compound	symmetry	system	method	result	experimental value
ScIn3(PO4)4	P-4m2	(110) surface	DFT (r2SCAN)	surface energy 0.92 J/m2	-
NaHoTi2O6	Pmn21	-	DFT (r2SCAN)	formation energy from the elements -3.35 eV/atom	-
Sm2Zr2O5SeS	C2/m	-	DFT (r2SCAN)	shear modulus G 53 GPa; tensile modulus 141 GPa	-
AlB2-type MgB2	P6/mmm	(11-22) surface	r2SCAN+rVV10	work function φ 3.88 eV	-
CuCo2InS4	I-42m	-	DFT (r2SCAN)	shear modulus G 32 GPa; tensile modulus 83 GPa	-
Al2Cr4O9	P-3c1	-	hybrid DFT (HSE06)	calculated E_gap 4.85 eV	-
CeMn2Hf2O8	C2/m	-	hybrid DFT (HSE06)	magnetic moment 0.00 μB/atom	-
PrCrN3	C2/c	ion: Cu, by: interstitial, directions: 1	a learned potential (on structures that it relaxed and DFT didn't)	ML-potential diffusion barrier for interstitial copper along the most favourable path 0.35 eV	-
Ni3MnO5	C2/m	-	r2SCAN+U	formation energy from the elements -1.43 eV/atom	-
BaCaLaAlSe5	Fmmm	-	r2SCANh	formation energy from the elements -2.04 eV/atom	-
KCuPtS3	C2/m	-	DFT (r2SCAN)	magnetic moment 0.00 μB/atom	-
La2O(CO3)2	P42/m	-	r2SCAN+rVV10	density 3.51 g/cm3; energy relative to competing phases 134 meV atom⁻¹; cohesion energy 6.53 eV/atom	-
ScZnPO	R-3m	-	hybrid DFT (HSE06)	calculated lowest direct bandgap 1.65 eV	-
MgSO4	I41/amd	-	r2SCAN+U, scaled to measurement	Mn²⁺ emission energy (r2SCAN+U) 2.57 eV	-
Cu3In(BO3)2	R-3	-	hybrid DFT (HSE06)	calculated E_gap 2.25 eV	-
Re3Ir	P63/mmc	(10-10) facet	DFT (r2SCAN)	surface energy 2.99 J/m2	-
Ru8Al3Ge4Si3	P4/nmm	(001) facet	DFT (r2SCAN)	surface energy 1.39 J/m2	-
GePBr	Pnma	selenium substitutional on bromine (SeBr)	r2SCAN+rVV10, against HSE06's band edges	acceptor level above the VBM 1.54 eV; deepest defect level measured from the nearest band edge 1.10 eV; defect luminescence band maximum 0.79 eV; classical capture barrier 0.53 eV	-
YPdAu	I4mm	-	DFT (r2SCAN)	density 10.85 g/cm3; cohesion energy 4.77 eV/atom; total DOS at the Fermi energy 0.47 per eV per atom	-
Ti4Hg2InC3	R3m	-	DFT (r2SCAN)	formation energy from the elements -0.69 eV/atom	-
TiO(SO4)	Pnma	-	hybrid DFT (HSE06)	formation energy from the elements -2.12 eV/atom	TiO(SO4) (phase not stated): formation enthalpy = -1637 kJ/mol (298 K)
CaLaFeTaO6	Pc	-	r2SCAN+U	magnetic moment 0.00 μB/atom	-
Ba8B12S7	P4/mmm	-	r2SCAN+rVV10	magnetic moment 0.00 μB/atom	-
Mg8SbTe6I	Pmn21	-	r2SCAN+rVV10	density 3.70 g/cm3; energy relative to competing phases 38 meV atom⁻¹; cohesion energy 3.04 eV/atom	-